First-principles data

Formula & System & Theory & Remark & Quadrupolar coupling constant of ⁹¹Zr [MHz] & Integrated spin magnetization in the atom's Voronoi volume [electrons] \\
\hline
monoclinic zirconium dioxide & C dopant on an O site next to a Si dopant on a Zr site, charge -1, spin 1/2, on the O site with 4 Zr at a mean 2.21 Å, about C1 symmetry, nucleus: Zr with 6 O at 2.03 to 2.35 Å and 1 C at 2.35 Å, 2.35 Å from the atom with the most spin & DD-PBE0 on HSE06 geometries & this charge is never the stable one & -34.7 & 0.022 \\